First-principles data

| Compound | Case | Method | Remark | Result |
|---|---|---|---|---|
| a free-standing (111) film of 5 cation layers cut from polar orthorhombic (Pca21) ZrO2 | polar axis c, with 4 H2O taken up on each face and 1 × (H⁺ taken off on the positive face and H⁺ added on the negative face) per 46 Å² cell | one-shot HSE06 on r2SCAN+rVV10 orbitals and geometries | this method missed its lab check; some molecules are loosely bound and turn easily; sensitive to the arrangement of H; the k-mesh can miss a band edge | ionisation potential from the bulk valence band maximum at the positively polarised face 7.00 eV; bulk-referenced ionization potential of the negatively polarized surface 6.16 eV |
| substrate-free HfO2 film with a thickness of 8 cation layers, cut parallel to the (101) plane of the polar Pca21 crystal | polar c axis, coverage of 3 NH3 per 36 Å² on each face | one-shot HSE06 on r2SCAN+rVV10 orbitals and geometries | not checked against measurements; it may have no barrier to the lower form; some molecules are loosely bound and turn easily; sensitive to the arrangement of H; only metastable; the k-mesh can miss a band edge | surface ionization energy at the positive end of the polarization 3.36 eV; ionisation energy I of the surface with negative bound charge 5.86 eV; χ (P⁺ surface) 0.87 eV; E_vac − E_CBM at the negative polar face 3.37 eV; theoretical band gap (counting any surface states) 2.50 eV |
| substrate-free Hf0.5Zr0.5O2 film with a thickness of 6 cation layers, cut parallel to the (100) plane of the polar Pca21 crystal | polar axis c, Hf and Zr in alternate planes, 1×2 cell, bare, doped with 2 N for O and 1 O vacancy per 51 Å² cell, dopants in the second cation layer at the face with the lower vacuum level before doping | r2SCAN+rVV10 | not checked against measurements; the k-mesh can miss a band edge | ionisation energy (face with the higher vacuum level before doping) 7.36 eV; ionisation energy (face with the lower vacuum level before doping) 7.36 eV; electron affinity (face with the higher vacuum level before doping) 3.43 eV; electron affinity (face with the lower vacuum level before doping) 3.44 eV; theoretical band gap (counting any surface states) 3.92 eV |
| free-standing (110) film of 16 cation layers cut from zinc blende (F-43m) AlN | indexing cell: 4.4 × 4.4 × 4.4 Å, adsorbates: none | one-shot HSE06 on r2SCAN+rVV10 orbitals and geometries | this method missed its lab check; the k-mesh can miss a band edge | ionization energy (IE) from the bulk VBM to the mean vacuum level of the two faces 7.01 eV |
| a free-standing (101) film of 6 cation layers cut from rutile (P42/mnm) GeO2 | at +2% biaxial strain, bare | one-shot HSE06 on r2SCAN+rVV10 orbitals and geometries | not checked against measurements; the k-mesh can miss a band edge | ionisation energy I (mean of top and bottom faces) 9.66 eV; E_vac − E_CBM averaged over both faces 5.79 eV; theoretical band gap (counting any surface states) 3.88 eV |
| unsupported 2-cation-layer slab model of the rutile (P42/mnm) TiO2 (110) surface | uncovered surfaces | one-shot HSE06 on r2SCAN+rVV10 orbitals and geometries | this method missed its lab check; the k-mesh can miss a band edge | ionization energy (IE) from the bulk VBM to the mean vacuum level of the two faces 7.81 eV |
| isolated slab of 3 cation layers cleaved from bulk α-Al2O3 (corundum, R-3c) along the (11-20) plane | indexing cell: 4.8 × 4.8 × 13.0 Å, adsorbates: none | HSE06 on r2SCAN+rVV10 geometries | this method missed its lab check; it may have no barrier to the lower form; only metastable; the k-mesh can miss a band edge | ionization energy (IE) from the bulk VBM to the mean vacuum level of the two faces 9.64 eV |
| substrate-free ZrO2 film with a thickness of 6 cation layers, cut parallel to the (100) plane of the polar Pca21 crystal | polar axis c, 1×2 cell, bare, doped with 1 Ti for Zr per 51 Å² cell, dopants in the middle layers | r2SCAN+rVV10 | not checked against measurements; includes the doped film's leaving its phase; the k-mesh can miss a band edge | E_vac − E_VBM at the surface with the higher E_vac 7.55 eV; ionization energy of the surface with the lower vacuum level 7.49 eV; electron affinity of the surface with the higher vacuum level 4.08 eV; electron affinity of the surface with the lower vacuum level 4.02 eV; theoretical band gap (counting any surface states) 3.47 eV |